Q: What does G0W0 from r²SCAN give for HfZr2N (No. 36)?
A: The G0W0 quasiparticle lifetime of electrons 2 eV above the Fermi level is 5.1 fs, the hot-electron inelastic mean free path at 2 eV calculated with G0W0 is 1.6 nm, the hot-electron inelastic mean free path at 5 eV calculated with G0W0 is 0.4 nm, the hot-hole lifetime at 2 eV (G0W0) is 2.3 fs and the inelastic mean free path (IMFP) of 2 eV holes from G₀W₀ is 0.52 nm.

Task: estimate the vdW-DF-cx result for trigonal IrTe2.
Answer: total magnetic moment per atom 0.00 μ_B/atom